DFT results

Crystal  System  Method  Remark  Result
am-Al2O3 with a surface OH concentration of 7.2 per nm²  surface O atom (bonded to H and Al, and to Si of the adsorbate; 0.3 Å below the adsorbate-free surface's top heavy atom) beside intact adsorbed SiH2, adsorbate coverage of 0.90 per nm²  HSE06 ΔSCF on r²SCAN+rVV10 geometries  its lab check passed, but had no case like this; one small patch, and a learned potential made the glass; the surface is metastable, as it has a lower form; at best metastable, as a reacted form is lower; a bond of the surface opens  O 1s XPS peak position on a binding-energy scale zeroed at the adsorbate-free surface's vacuum level and calibrated with one measured line 538.37 eV; ΔBE(O 1s) vs. the substrate peak 2.38 eV
the reaction CH2OH* → HCHO* + H* on Mo/Si-terminated tetragonal MoSi2(110)  -  harmonic transition-state theory on optB88-vdW//rev-vdW-DF2  the same calculation in rev-vdW-DF2 missed its lab check on barriers  log10 k_fwd (s⁻¹) at 200 °C 6.7; log10 k_fwd (s⁻¹) at 300 °C 7.8; log10 k_fwd (s⁻¹) at 400 °C 8.5; log10 of the reverse reaction rate per site in s⁻¹ at unit coverages and 300 °C -0.5